Computed values

[DFT (r2SCAN)] ordered Hf0.4Ti0.6N in Immm, -0.8% isotropic strain within the (001) plane: near-Fermi-level density of states (DOS, window half-width ≈ 0.2 eV) = 0.361 states/eV per atom, strain energy = 2.411 meV per atom, average in-plane stress (tensile positive) = -4.641 GPa
[DFT (PBEsol)] Zr2SSe2Te, sheet, +2% biaxial strain in its plane (remark: doubtful): near-Fermi-level density of states (DOS, window half-width ≈ 0.2 eV) = 0.086 states/eV per atom
[r²SCAN+rVV10] WHfCSi in R3m, on the lattice of WTiCSi: near-Fermi-level density of states (DOS, window half-width ≈ 0.2 eV) = 0.480 states/eV per atom, mean Fermi velocity ⟨vF⟩ = 4.246 10⁵ m/s
[optB88-vdW] intermetallic CePdGa6 in P4/mmm (remark: doubtful: the average over energy may be far from the value at the Fermi level itself, and can even change the other way): near-Fermi-level density of states (DOS, window half-width ≈ 0.2 eV) = 0.996 states/eV per atom
[revPBE] intermetallic Fe4CoNi3 in P4mm: near-Fermi-level density of states (DOS, window half-width ≈ 0.2 eV) = 0.955 states/eV per atom, spin polarisation near the Fermi level = -53.75 %, largest on-site spin moment = 2.549 μB
[DFT (PBEsol)] NbW2S5Se, 2D sheet, -3% uniaxial strain along the shortest lattice vector: near-Fermi-level density of states (DOS, window half-width ≈ 0.2 eV) = 0.430 states/eV per atom
[DFT-LDA] intermetallic AgCu5Sn2 in Pmm2, -1.6% isotropic strain within the (001) plane: near-Fermi-level density of states (DOS, window half-width ≈ 0.2 eV) = 0.271 states/eV per atom
[DFT (PBEsol)] C15 YIr2 in Fd-3m, -1% biaxial strain in the (001) plane: near-Fermi-level density of states (DOS, window half-width ≈ 0.2 eV) = 0.590 states/eV per atom, strain energy = 3.605 meV per atom, average in-plane stress (tensile positive) = -3.264 GPa
[WC] hafnium vanadium selenide Hf2VSe6, 2D sheet, biaxial in-plane strain ε = +2.4%: near-Fermi-level density of states (DOS, window half-width ≈ 0.2 eV) = 0.546 states/eV per atom, spin polarisation near the Fermi level = 86.36 %, largest on-site spin moment = 1.181 μB
[vdW-DF-cx] intermetallic RuCu2Al6 in I4/mmm, pressure: 4.5 GPa: near-Fermi-level density of states (DOS, window half-width ≈ 0.2 eV) = 0.422 states/eV per atom
[DFT (PBE)] Sc2ZrAs2Se2 in Pmmm, +1% biaxial strain in the (001) plane: near-Fermi-level density of states (DOS, window half-width ≈ 0.2 eV) = 0.387 states/eV per atom
[DFT (PBEsol)] niobium vanadium carbide NbVC in P3m1, +4.5% biaxial strain in (11-20), no Poisson relaxation: near-Fermi-level density of states (DOS, window half-width ≈ 0.2 eV) = 0.602 states/eV per atom, strain energy = 73.90 meV per atom, average in-plane stress (tensile positive) = 19.32 GPa
[DFT (PBE)] bismuth gallium bromide Bi3GaBr3 in Pm-3m: near-Fermi-level density of states (DOS, window half-width ≈ 0.2 eV) = 0.433 states/eV per atom, isotropic shear modulus μ (Hill approximation) = 9.01 GPa, Young's modulus (Voigt–Reuss–Hill average) = 25.02 GPa, second-order elastic constant C11 = 82.22 GPa, second-order elastic constant C12 = 14.96 GPa, second-order elastic constant C44 = 2.07 GPa
[RPBE] intermetallic Co3NiCu2 in Cm: near-Fermi-level density of states (DOS, window half-width ≈ 0.2 eV) = 0.987 states/eV per atom, spin polarisation near the Fermi level = -67.23 %, largest on-site spin moment = 1.689 μB
[DFT (PBE)] strontium ruthenium niobium oxide Sr2RuNbO6 in P4/mmm, +3% biaxial strain in (001), no Poisson relaxation: near-Fermi-level density of states (DOS, window half-width ≈ 0.2 eV) = 0.258 states/eV per atom, largest on-site spin moment = 0.998 μB, strain energy = 26.66 meV per atom, average in-plane stress (tensile positive) = 10.53 GPa
[DFT (r2SCAN)] Heusler Rh2CuSn in Fm-3m: near-Fermi-level density of states (DOS, window half-width ≈ 0.2 eV) = 0.384 states/eV per atom, mean Fermi velocity ⟨vF⟩ = 5.346 10⁵ m/s
[revPBE] intermetallic AgBi2 in R-3m, in the AgIn2 lattice: near-Fermi-level density of states (DOS, window half-width ≈ 0.2 eV) = 0.406 states/eV per atom, mean Fermi velocity ⟨vF⟩ = 12.16 10⁵ m/s
[DFT (PBEsol)] hafnium tantalum niobium carbide HfTa2NbC4 in P2/m: near-Fermi-level density of states (DOS, window half-width ≈ 0.2 eV) = 0.314 states/eV per atom
[DFT (PBEsol)] mercury sulfide HgS in P3_121, pressure: 1 GPa: near-Fermi-level density of states (DOS, window half-width ≈ 0.2 eV) = 0.381 states/eV per atom
[LAK] Cd2AsI in P-6m2, at 2 GPa: near-Fermi-level density of states (DOS, window half-width ≈ 0.2 eV) = 0.170 states/eV per atom, mean Fermi velocity ⟨vF⟩ = 4.705 10⁵ m/s
[DFT (PBE)] intermetallic TiTaW in Imma: near-Fermi-level density of states (DOS, window half-width ≈ 0.2 eV) = 0.931 states/eV per atom
[rev-vdW-DF2] Ta2CN in P3m1, -3% isotropic strain within the (0001) plane: near-Fermi-level density of states (DOS, window half-width ≈ 0.2 eV) = 0.533 states/eV per atom, mean Fermi velocity ⟨vF⟩ = 3.851 10⁵ m/s
[RPBE] intermetallic Mo2Ag2Cu in I4mm: near-Fermi-level density of states (DOS, window half-width ≈ 0.2 eV) = 0.801 states/eV per atom
[DFT (PBEsol)] intermetallic InCuAu2Sn2 in Immm: near-Fermi-level density of states (DOS, window half-width ≈ 0.2 eV) = 0.373 states/eV per atom